Pd2Ni, (001)-oriented film, ~12 Å thick ({110} of the parent cubic lattice), outermost Pd replaced by Pt
functional: r²SCAN
net spin moment: 0.61 μB per atom

HfZrO4 (hafnium zirconate) (space group I4_1/a), neutral hydrogen interstitial (H(i)), 24-atom simulation cell, with respect to the elemental phases
functional: MACE-MPA-0 (machine-learned potential)
ΔE_f: 0.69 eV

HgZn4S5 (space group I-4), neutral Hg vacancy, 40-atom cell
functional: HSE06
remark: doubtful: the run may have ended in a false, metastable or unconverged electronic or spin state
calculated max. energy gap near E_F: 2.606 eV
calculated HOMO-LUMO gap: 0.000 eV
total magnetization of the cell: 0.250 μ_B
maximum spin magnetic moment on a single atom: 0.045 μ_B

FeRh2Co (space group I-4m2)
functional: GGA-PBEsol
E_f: 0.03 eV atom⁻¹

Ba2PoMnO6(110) slab (space group Fm-3m), 5.8 Å thin film
functional: vdW-DF-C09
remark: not the ground state
conduction band minimum below the vacuum level: 3.02 eV

moncheite (platinum ditelluride), tin dopant on a tellurium site (Sn(Te)), with 2.78% tin
functional: r2SCAN+SOC
DOS near E_F (about ±0.4 eV): 0.353 states/eV per atom

La8PtAu2 (space group C2/m)
functional: r²SCAN
DOS near E_F (about ±0.4 eV): 0.958 states/eV per atom

ZrPd9Sb2 (space group P4/mmm)
functional: HSE06
DOS near E_F (about ±0.4 eV): 0.351 states/eV per atom

YbAl2Ge2, (0001)-oriented film, thickness ≈ 14 Å
functional: GGA-PBEsol
remark: doubtful
DOS near E_F (about ±0.2 eV): 1.505 states/eV per atom

TiTa2Mo3 (space group P4/mmm)
functional: r²SCAN
DOS near E_F (about ±0.2 eV): 1.108 states/eV per atom

wolframite-type scandium orthotantalate, aluminum dopant on a tantalum site (Al(Ta)), 1-in-4 replacement
functional: PBEsol+SOC
total magnetization of the cell: 1.999 μ_B
maximum spin magnetic moment on a single atom: 0.570 μ_B
maximum absolute site-resolved orbital moment m_orb: 0.004 μ_B

In4AlP4Sb (space group Cm), neutral In vacancy (site 2 of 4), 30-atom cell
functional: vdW-DF-cx+SOC
remark: doubtful: the moment doesn't fit the electron count, so bands are partly filled on this k-mesh
total magnetization of the cell: 0.815 μ_B
maximum spin magnetic moment on a single atom: 0.140 μ_B
maximum absolute site-resolved orbital moment m_orb: 0.001 μ_B